When Bi2GaSn (Fm-3m) is calculated with HSE12s+SOC, the calculated band gap is 0.0 eV.
When BrCl2K3 (P-3m1) is calculated with GGA-PBEsol, the conduction-band effective mass is 0.41 m0.
We ran mTASK on CsLiHgF6 (P-31c) and found that its density of states within about 0.4 eV of the Fermi energy is 0.609 states/eV per atom.
When FeNi14Pt (Amm2) (under biaxial strain of -1.5% in the (100) plane) is calculated with r²SCAN, the atomic volume is 11 Å³ per atom.
We ran GGA-PBEsol on Au4InSbSn2 (Pmm2) and found that its density of states within about 0.2 eV of the Fermi energy is 0.407 states/eV per atom.
We ran LDA on AlCo2In (P-3m1) (using the Rh2AlIn cell parameters) and found that its magnetization M is 0.1 μB/atom.
We ran MACE-MPA-0+D3(BJ) (machine-learned potential) on LuScGe2O7 (C2) and found that its wavenumber of the lowest-lying optical phonon at the Brillouin zone centre (negative if imaginary) is 62.93 cm⁻¹.
When γ-O2Te (+1% strain applied along the [001] axis) is calculated with SG4, the conduction-band effective mass is 0.59 m0.
When 2H-SZn is calculated with optB86b-vdW, the formation energy per atom is -0.9 eV per atom. In experiments on SZn (sphalerite, F-43m), the formation enthalpy is -206 kJ/mol (298 K).
We ran r²SCAN on HfK2Se4Sn (P-1) and found that its energy measured from that of the P2/m ordering with an unlike-pair fraction of 46% is 141.9 meV atom⁻¹.
When GdSH (P4/nmm) (at 2 GPa) is calculated with SevenNet-0 (machine-learned potential), the atomic volume is 16 Å³ per atom.
When C2GaW3 (P6_3/mmc) (at p = 12 GPa) is calculated with OFR2, the atomic volume is 12 Å³ per atom.
When Mo4SSe3Te4 (Cm) (+1.2% shear strain between [010] and [100]) is calculated with revTPSS, the calculated band gap is 0.6 eV.
When SnHfMoS6 (P3m1) is calculated with rev-vdW-DF2, the atomic volume is 21 Å³ per atom.
We ran r²SCAN on Co3Ni (Pm-3m) (at p = 8 GPa) (remark: doubtful: it includes the strain energy of another functional's geometry) and found that its enthalpy relative to the P-6m2 phase is -8.66 meV atom⁻¹.
When In5GaSe6 (Cm) is calculated with r2SCAN+D3(BJ), the conduction-band effective mass is 0.12 m0.